rev-vdW-DF2//r²SCAN+rVV10 gives the etch step (*O)3TiF + H2O(g) → (*O)2TiF(OH)···*OH (H2O adding across the Ti-O back bond; Ti in place of the reacting Si atom) on hydroxylated (101) face of α-cristobalite (SiO2) bearing 4.9 Q³ silanols per nm² (cell area 1.63 nm²) (remark: r2SCAN+rVV10 missed its lab check on barriers) an activation barrier (from the adsorbed state) of 0.67 eV, a transition-state energy (relative to the separated reactants) of 0.07 eV and a reverse barrier of 0.14 eV.
harmonic transition-state theory on rev-vdW-DF2 gives breakdown of Zn(C2H5)2F already adsorbed on rhodium (111) into Zn(C2H5)F* and C2H5* (remark: this method missed its lab check on barriers; no saddle, as the path falls straight to the products; a reactant or product has no intact minimum; further bonds break past the saddle) a log10 of the backward rate constant in s⁻¹ (300 °C, per site at unit coverages) of 7.0.
binary-encounter-Bethe (BEB) theory on Hartree-Fock orbitals with an ωB97M-V threshold predicts that gaseous Ni(CO)(PH3) (name: carbonyl(phosphine)nickel) (remark: not checked against measurements; its ionization threshold is unsure; Hartree-Fock's electronic state may differ from DFT's) has a total electron-impact ionization cross section at 50 eV of 9.72 Å², a total electron-impact ionization cross section at 70 eV of 10.6 Å², a total electron-impact ionization cross section at 100 eV of 10.8 Å², a total electron-impact ionization cross section at 200 eV of 9.39 Å², a total electron-impact ionization cross section at 500 eV of 6.12 Å² and a total electron-impact ionization cross section at 1000 eV of 3.91 Å².
HSE predicts that a substitutional Cu impurity in cubic diamond (C) (remark: this method missed its lab check on levels) has a zero phonon line (hole capture at charge -1) of 2.74 eV, a relaxation energy (hole capture at charge -1) of 0.18 eV, a mean phonon energy (hole capture at charge -1) of 101 meV, a lower bound on the Huang Rhys factor (hole capture at charge -1) of 1.8, a classical barrier to nonradiative capture (hole capture at charge -1) of 9.09 eV and an emission peak if radiative (hole capture at charge -1) of 2.56 eV.